| Crystal | Space group | Theory | Result |
|---|---|---|---|
| AlInSr3Si2 | Imm2 | r2SCAN | electric field gradient (EFG) V_zz at indium nuclei -6.14 ×10²¹ V/m²; EFG asymmetry parameter η at the In site 0.76; magnitude of the In quadrupole coupling constant 115 MHz; highest zero-field quadrupole resonance frequency of the In nuclei 18.2 MHz; electric field gradient (EFG) V_zz at aluminum nuclei 0.76 ×10²¹ V/m²; EFG asymmetry parameter η at the Al site 0.03 |
| CaBa2C6O6N6 | R-3 | r2SCAN | electric field gradient (EFG) V_zz at barium nuclei 13.4 ×10²¹ V/m²; EFG asymmetry parameter η at the Ba site 0.00; magnitude of the Ba quadrupole coupling constant 76.3 MHz; highest zero-field quadrupole resonance frequency of the Ba nuclei 38.2 MHz; electric field gradient (EFG) V_zz at calcium nuclei -2.85 ×10²¹ V/m²; EFG asymmetry parameter η at the Ca site 0.00 |
| Zr3RuCu | Cmcm | r2SCAN | electric field gradient (EFG) V_zz at ruthenium nuclei 1.11 ×10²¹ V/m²; EFG asymmetry parameter η at the Ru site 0.23; magnitude of the Ru quadrupole coupling constant 12.3 MHz; highest zero-field quadrupole resonance frequency of the Ru nuclei 3.66 MHz; electric field gradient (EFG) V_zz at copper nuclei -2.18 ×10²¹ V/m²; EFG asymmetry parameter η at the Cu site 0.02 |
| SnY2Se4 | C2/m | r2SCAN+rVV10 | electric field gradient (EFG) V_zz at yttrium nuclei 1.79 ×10²¹ V/m²; EFG asymmetry parameter η at the Y site 0.65; electric field gradient (EFG) V_zz at tin nuclei -3.79 ×10²¹ V/m²; EFG asymmetry parameter η at the Sn site 0.04 |